[r²SCAN on HSE06 geometries] zinc oxide (ZnO), N_O-V_Zn complex, charge +1, spin 1, about C1 symmetry, nucleus: O with 1 N at 1.24 Å, part of the defect, 1.24 Å from the atom with the most spin (remark: in a test radical the isotropic part was over 25% off the all-electron value): isotropic hyperfine interaction with the oxygen-17 nucleus = -53.5 MHz, anisotropic part b of the ¹⁷O hyperfine interaction (A∥ = a_iso + 2b) = 38.6 MHz
[HSE06 hybrid DFT] α-quartz silica, As_Si-F_i complex, charge -1, spin 1/2, about C1 symmetry, nucleus: O with 2 Si at 1.61 to 1.63 Å, 4.24 Å from the atom with the most spin (remark: this charge is never the stable one): isotropic hyperfine interaction with the oxygen-17 nucleus = -4.20 MHz, anisotropic part b of the ¹⁷O hyperfine interaction (A∥ = a_iso + 2b) = -2.03 MHz, ¹⁷O quadrupole coupling constant = -4.72 MHz, asymmetry of the EFG tensor = 0.41, Voronoi spin population of the atom = 0.011 electrons, l = 0 projected spin population in the atom's PAW sphere = 0.001 electrons
[DD-PBE0 on HSE06 geometries] IGZO (InGaZnO4) in P2/m, Mn_Ga, Ga and Zn ordered in rows, charge +2, spin 1, about Cs symmetry, nucleus: O with 1 Mn at 1.82 Å and 3 In at 2.27 to 2.34 Å, 1.82 Å from the atom with the most spin: isotropic hyperfine interaction with the oxygen-17 nucleus = -0.99 MHz, anisotropic part b of the ¹⁷O hyperfine interaction (A∥ = a_iso + 2b) = 4.78 MHz, ¹⁷O quadrupole coupling constant = -4.69 MHz, Voronoi spin population of the atom = 0.013 electrons
[DD-PBE0 on HSE06 geometries] monoclinic hafnium oxide in P21/c, O_i-O_i complex, charge -1, spin 1/2, about C1 symmetry, nucleus: O with 1 O at 2.01 Å and 3 Hf at 2.08 to 2.25 Å, 2.01 Å from the atom with the most spin (remark: this charge is never the stable one): isotropic hyperfine interaction with the oxygen-17 nucleus = -49.7 MHz, anisotropic part b of the ¹⁷O hyperfine interaction (A∥ = a_iso + 2b) = -69.0 MHz, ¹⁷O quadrupole coupling constant = -4.40 MHz, Voronoi spin population of the atom = 0.408 electrons
[DD-PBE0 on HSE06 geometries] monoclinic gallium oxide, Ga_i, charge +2, spin 1/2, about Cs symmetry, nucleus: O with 4 Ga at 1.90 to 2.12 Å, 1.9 Å from the atom with the most spin, mean of 2 alike (remark: this charge is never the stable one): isotropic hyperfine interaction with the oxygen-17 nucleus = -76.2 MHz, anisotropic part b of the ¹⁷O hyperfine interaction (A∥ = a_iso + 2b) = -10.1 MHz, ¹⁷O quadrupole coupling constant = 1.82 MHz, Voronoi spin population of the atom = 0.066 electrons
[DD-PBE0 on HSE06 geometries] alpha-alumina, F_O-V_Al complex, charge 0, spin 1, about C1 symmetry, nucleus: O with 4 Al at 1.86 to 2.07 Å, 2.28 Å from the atom with the most spin: isotropic hyperfine interaction with the oxygen-17 nucleus = -18.5 MHz, anisotropic part b of the ¹⁷O hyperfine interaction (A∥ = a_iso + 2b) = -11.3 MHz, ¹⁷O quadrupole coupling constant = 3.29 MHz, Voronoi spin population of the atom = 0.127 electrons
[r²SCAN on HSE06 geometries] zinc-blende GaAs in F-43m, O on As's site next to a vacancy of Ga, charge -1, spin 1/2, about Cs symmetry, nucleus: O with 3 Ga at 2.00 Å, part of the defect, 4.35 Å from the atom with the most spin (remark: in a test radical the isotropic part was over 25% off the all-electron value): isotropic hyperfine interaction with the oxygen-17 nucleus = -0.23 MHz, anisotropic part b of the ¹⁷O hyperfine interaction (A∥ = a_iso + 2b) = -0.32 MHz
[PBEsol on HSE06 geometries] cassiterite (tin dioxide), C_O, charge -1, spin 1/2, about C2v symmetry, nucleus: O with 3 Sn at 2.07 Å, 3.42 Å from the atom with the most spin, mean of 2 alike: isotropic hyperfine interaction with the oxygen-17 nucleus = -1.59 MHz, anisotropic part b of the ¹⁷O hyperfine interaction (A∥ = a_iso + 2b) = -1.33 MHz, ¹⁷O quadrupole coupling constant = 6.44 MHz, Voronoi spin population of the atom = 0.010 electrons
[PBEsol on HSE06 geometries] zircon-type ZrSiO4, V_Zr, charge +1, spin 1/2, about C1 symmetry, nucleus: O with 1 Si at 1.60 Å and 2 Zr at 2.15 to 2.30 Å, 2.76 Å from the atom with the most spin (remark: the state is in doubt): isotropic hyperfine interaction with the oxygen-17 nucleus = -0.32 MHz, anisotropic part b of the ¹⁷O hyperfine interaction (A∥ = a_iso + 2b) = -6.37 MHz, ¹⁷O quadrupole coupling constant = -2.16 MHz, Voronoi spin population of the atom = 0.038 electrons
[PBEsol on HSE06 geometries] ordered Hf0.5Zr0.5O2 in Pc, Ge_Hf, polar orthorhombic phase, Hf and Zr in alternate (001) planes, charge +1, spin 1/2, about C1 symmetry, nucleus: O with 2 Hf at 2.01 to 2.24 Å and 1 Zr at 2.15 Å, 2.76 Å from the atom with the most spin: isotropic hyperfine interaction with the oxygen-17 nucleus = -5.42 MHz, anisotropic part b of the ¹⁷O hyperfine interaction (A∥ = a_iso + 2b) = -10.7 MHz, ¹⁷O quadrupole coupling constant = 1.46 MHz, Voronoi spin population of the atom = 0.068 electrons
[PBEsol on HSE06 geometries] rutile titanium dioxide, V_Ti, charge -1, spin 1/2, about C1 symmetry, nucleus: O with 3 Ti at 1.89 to 2.03 Å, 2.46 Å from the atom with the most spin (remark: this charge is never the stable one; the state is in doubt): isotropic hyperfine interaction with the oxygen-17 nucleus = -10.1 MHz, anisotropic part b of the ¹⁷O hyperfine interaction (A∥ = a_iso + 2b) = -7.27 MHz, Voronoi spin population of the atom = 0.045 electrons
[r²SCAN on HSE06 geometries] cubic yttrium oxide in Ia-3, V_O, charge +1, spin 1/2, about C1 symmetry, nucleus: O with 4 Y at 2.24 to 2.34 Å, 4.54 Å from the atom with the most spin (remark: in a test radical the isotropic part was over 25% off the all-electron value): isotropic hyperfine interaction with the oxygen-17 nucleus = -9.33 MHz, anisotropic part b of the ¹⁷O hyperfine interaction (A∥ = a_iso + 2b) = -2.56 MHz